DFT results

bond scission in SiH3CH3* to give CH3* and SiH3* on Si-terminated Mo3Si(110) with a pre-existing F adlayer of 17.7 atoms per nm², surface cell area 1.35 nm² | r²SCAN+rVV10//rev-vdW-DF2 (remark: the same calculation in rev-vdW-DF2 missed its lab check on clean surfaces' barriers; the surface itself rearranges; the layer rearranges into a higher form than its reference, and a lower one may exist; only an estimate, as no saddle converged) | activation barrier from the adsorbed reactant 4.72 eV | reverse activation barrier from the separately adsorbed products 1.58 eV | energy of the transition state relative to the gas-phase reactant 4.46 eV
B/P co-doped amorphous silica (3 B and 2 P per 14 Si, Si28B6P4O75 supercell), reaction Si-O + H2S → Si-SH + H-O of one molecule with one Si-O bond, one site selected for low TS energy, d(Si–O) = 1.66 Å, ∠Si–O–P = 123°, attacked Si with 4 O neighbors, leaving O with 1 P and 1 Si | rev-vdW-DF2 on r²SCAN+rVV10 geometries (remark: not checked against measurements; the glass is a bond-switching model; other bonds change too; includes a lasting rearrangement of the glass) | energy of the molecule beside the bond before it reacts (relative to the free gas and the empty glass) -0.20 eV
hydroxylated β-Ga2O3(010), with 5.8 terminal OH and 5.8 bridging OH per nm², reaction O-Ga(NMe2)2* + H2O → O-Ga(NMe2)(OH)* + HNMe2 (co-reactant's ligand exchange; following O-H* + Ga(NMe2)3 → O-Ga(NMe2)2* + HNMe2; the grafted Ga is bonded to one O and one OH of the surface), 1.37 nm² cell | r²SCAN+rVV10 (remark: this method missed its lab check on barriers; a higher saddle may lie on the way; the saddle covers only a later part of the step; the saddle covers only part of the step) | reverse barrier (from the adsorbed products) 0.52 eV
beta-Si3N4 (P63/m), C on Si's site next to Hf on Si's site, charge -1, spin 1/2, about Cs symmetry, nucleus: N with 3 Si at 1.73 to 1.75 Å, 3.84 Å from the atom with the most spin, mean of 2 alike | DD-PBE0 on HSE06 geometries | isotropic ¹⁴N hyperfine coupling a 6.50 MHz | axial ¹⁴N hyperfine coupling b (A∥ = a + 2b) 0.40 MHz | quadrupole coupling eQVzz/h of ¹⁴N -2.36 MHz | net spin on the atom (in its Voronoi cell) 0.010 electrons
amorphous In-Ga-Zn oxide (In:Ga:Zn = 4:1:1), In atom (bonded to 5 O; 3.21 Å from the defect) at an O vacancy holding one H (charge -1; as H on metal; the missing O was bonded to 1 In and 2 Ga; nearest metals Ga at 1.6 Å, In at 1.7 Å, Ga at 2.1 Å, In at 3.5 Å and In at 3.6 Å) | LAK on r²SCAN geometries (remark: such values missed their lab check, which had only other elements; a learned potential made the glass; it may ionize in a larger cell; metals trap two of the electrons, and in HSE06 such forms are almost never as stable as charge +1; the sign means little, as η is near 1) | quadrupole coupling C_Q of ¹¹⁵In 114 MHz
CoSi2(111) (Si/Co/Si trilayer termination) + 16.4 O/nm² (adsorbed on the bare surface), 1.10 nm² surface cell | r²SCAN+rVV10 (remark: a rebuilt layer, which a real surface needn't reach; from a provisional projection; the slab may be too thin) | mean O-Si ICOHP (added O bonded to 2 Si) -8.80 eV | mean O-Si bond order ICOBI (added O bonded to 2 Si) 0.75
tetragonal titania (TiO2) (I41/amd, No. 141), anatase, shearing (001) planes in the [010] direction, other stresses allowed to relax | DFT-r2SCAN (remark: past the first instability in r2SCAN) | volume change (at 21% shear strain) -1.5 % | volume change (at 24.5% shear strain) -1.9 % | volume change (at 26.2% shear strain) -2.0 % | volume change (at 28% shear strain) -1.9 %
crystalline Ga(hfac)3, hypothetical molecular crystal built by substitution into the Cr analogue's structure, P21/c, 4 f.u. per primitive cell | r²SCAN+rVV10//rev-vdW-DF2 (remark: the same calculation in rev-vdW-DF2 missed its lab check on differences between like compounds; melting and decomposition are ignored; a very soft mode may overstate the entropy and pressure) | log10 of the vapor pressure in Pa (100 °C) 0.2
rocksalt magnesia, native O interstitial, net magnetization 0 μB (q = 0), 1 μB (q = -1) | HISS (remark: one charge is never the lowest (negative U)) | mass-weighted displacement ΔQ between the charge states (0/-1) 1.93 amu^½ Å | largest displacement of an atom between the charge states (0/-1) 0.24 Å
dissociation of adsorbed CH3CH(CH3)OH to adsorbed CH3CH(CH3)O and H on Rh(111) with 1.9 preadsorbed acetylacetonate ligands per nm², 1.57 nm² cell, acac: acetylacetonate | RPBE//rev-vdW-DF2 (remark: the barrier may be too high, as the path starts above the reactants' lowest state; any barrier to entering the layer is left out) | energy of the transition state relative to the gas-phase reactant 1.50 eV
encounter complex in the gas-phase protolytic reaction of MoOCl4 with CH3SH yielding MoO(CH3S)Cl3 and HCl, in the singlet electronic state | ωB97X-D3(BJ) | Mo-Cl distance (bond that the reaction breaks) 2.29 Å | Mo-Cl Mayer bond order (bond that the reaction breaks) 1.05 | H-S distance (bond that the reaction breaks) 1.34 Å | H-S Mayer bond order (bond that the reaction breaks) 0.95 | Mo-S distance (bond that the reaction forms) 2.83 Å | Mo-S Mayer bond order (bond that the reaction forms) 0.43
amorphous SiO2 slab bearing 4.1 OH per square nanometer of surface, band of the Si-O stretch of O bonded to Hf and Si (mixed with the symmetric Hf-O stretch of O bonded to Hf and Si; motion of the slab's own bonds; the higher in wavenumber of 2 such; one mode per cell) at the reacting site before the step (O)2HfCl2* + H2O → (O)2HfCl(OH)* + HCl (earlier: HfCl4 binds at O-H and loses Cl as HCl, then the grafted group loses Cl as HCl to another O-H), cell area 1.5 nm² | rev-vdW-DF2 (remark: such values missed their lab check in r2SCAN+rVV10; one small patch, and a learned potential made the glass) | harmonic wavenumber 1086 cm-1
cubic calcium difluoride, Rh replacing Ca | r²SCAN with HSE06 band edges (remark: a further charge may be stable; the carriers may be the host's own; a charge may not be stable) | highest stable charge 3 e
rhombohedral BaTiO3 (R3m), Pb on Ti's site | r²SCAN with HSE06 band edges | highest stable charge 0.00 e | lowest stable charge -2 e
wurtzite aluminium nitride (P63mc, No. 186), complex of Be replacing Al and Ca replacing Al, charge -1, spin 1/2, about C1 symmetry, nucleus: Al with 4 N at 1.85 to 1.92 Å, 1.92 Å from the atom with the most spin | PBEsol on HSE06 geometries | quadrupole coupling eQVzz/h of ²⁷Al 4.96 MHz | net spin on the atom (in its Voronoi cell) 0.004 electrons
amorphous mixed oxide of indium, gallium and zinc in the atomic proportions 3:1:1, O atom (bonded to 3 In and 1 Zn; 2.63 Å from the defect) at an O vacancy holding two H (charge 0; as two H on metals; the missing O was bonded to 3 In and 1 Zn; nearest metals In at 2.1 Å, In at 2.1 Å, Zn at 2.3 Å, In at 2.5 Å and Zn at 2.9 Å) | DFT-r2SCAN (remark: not checked against measurements; a learned potential made the glass; with the core hole its sign may differ) | initial-state O 1s binding-energy shift (relative to its element's mean in the defect-free film) 0.49 eV | initial-state O 1s binding-energy shift (relative to the same atom without the defect) -0.03 eV
amorphous gallium-zinc oxide (2:1 Ga:Zn), O atom (bonded to 2 Ga and 1 Zn; 2.55 Å from the defect) at an O vacancy holding two H (charge 0; as two H on metals; the missing O was bonded to 2 Ga and 2 Zn; nearest metals Ga at 2.2 Å, Ga at 2.4 Å, Zn at 2.5 Å, Zn at 2.6 Å and Ga at 3.6 Å) | DFT-r2SCAN (remark: not checked against measurements; a learned potential made the glass; with the core hole its sign may differ) | initial-state O 1s binding-energy shift (relative to its element's mean in the defect-free film) -0.01 eV | initial-state O 1s binding-energy shift (relative to the same atom without the defect) -0.04 eV
single W adatom on Cu(111) with 0.25 ML Pb substituted into the top layer | r²SCAN+rVV10 (remark: not checked against measurements; the adatom is metastable, as it's lower once it enters or rearranges the surface; functionals disagree on its spin; the added element's arrangement is assumed) | hopping diffusion barrier in the easiest direction 0.746 eV | barrier for exchange with a surface atom 1.068 eV
NH2 on Ru(0001) with 6.9 preadsorbed Cl atoms per nm², surface cell area 1.02 nm² | rev-vdW-DF2 | shortest bond from adsorbate N to surface Ru 2.06 Å | N-H bond length within the adsorbate 1.03 Å
bixbyite indium sesquioxide, complex of Mg replacing In and an In vacancy, most stable configuration of each charge state | DFT-r2SCAN (remark: the supercell may bias an open shell's anisotropy; not checked against measurements) | slope of the formation energy with tensile biaxial strain in the (001) plane (charge 0, minimum over orientations) -16 meV/% | slope of the formation energy with tensile biaxial strain in the (001) plane (charge 0, maximum over orientations) 50 meV/% | slope of the formation energy with tensile strain under uniaxial stress along [110] (charge 0, minimum over orientations) -46 meV/% | slope of the formation energy with tensile strain under uniaxial stress along [110] (charge 0, maximum over orientations) 35 meV/%
amorphous In-Zn oxide (In:Zn = 2:1), O atom (bonded to 3 In and 1 Zn; 3.81 Å from the defect) at interstitial H (charge +1; as a hydroxyl; nearest metals Zn at 2.4 Å, In at 2.6 Å, In at 2.8 Å, In at 2.8 Å and In at 3.4 Å) | DFT-r2SCAN (remark: such values missed their lab check; a learned potential made the glass; includes a lasting rearrangement of the glass) | quadrupole coupling C_Q of ¹⁷O 1.66 MHz | field-gradient asymmetry η 0.72
SiO2 on Si(001), Si atom (bonded to 1 H at 1.60 Å and 3 Si at 2.34 Å; bonded to the added H; 8.1 Å into the Si from the interface) at interstitial H (charge +1; 7.0 Å into the Si from the interface) in a stack | HSE06 ΔSCF (remark: atoms' shifts narrowly missed their lab check; one small model of the interface; the frozen core made Si's shifts 12% too large in test molecules) | core-level Si 2p binding-energy shift (relative to the same atom without the defect) 1.12 eV
near-interfacial interstitial C in a stack of nitrided SiO2 on the polar faces of 4H-SiC, 2.2 Å into the amorphous SiO2 from interface 2, the C face, (000-1), of 4H-SiC against nitrided SiO2, bonded to 1 O + 1 Si at charge +2, bonded to 1 O + 2 Si at charge -2, Fermi level at the VBM of 4H-SiC, against graphite | DFT-HSE06 (remark: one site in one model; includes a wider rearrangement of the stack; not converged with the cell's size; not checked against measurements) | formation energy (charge +2) 2.22 eV
amorphous InGaZnO4 with 6.9 OH per nm², band of the wag of SiH2 bonded to two O (one mode per cell) at the reacting site after the step O-SiH2(NHtBu)* + H2O → O-SiH2(OH)* + tBuNH2 (earlier: SiH2(NHtBu)2 binds at O-H and loses NHtBu as tBuNH2), 1.2 nm² cell | DFT-PBEsol (remark: not checked against measurements; one small patch, and a learned potential made the glass; the product may have lower forms) | infrared intensity (per cell, field normal to the surface) 15 km/mol